Simulation summary

Au in R$\bar{3}$m, no. 166 by DFT-r2SCAN → color parameter b* 9
PrCuPb in P6$_{3}$/mmc, no. 194 by DFT-r2SCAN → chroma (C*$_{ab}$) 6
Mn$_{3}$Co$_{4}$Ge in I4/mmm, no. 139 by DFT-r2SCAN → CIE 1976 a* coordinate -6, color parameter b* -5, chroma (C*$_{ab}$) 8
LaMgAg in P$\bar{6}$2m, no. 189 by DFT-r2SCAN → CIE 1976 a* coordinate 0.00
CeNi$_{2}$Sn$_{2}$ in I4/mmm, no. 139 by DFT-r2SCAN → color parameter b* -2, chroma (C*$_{ab}$) 5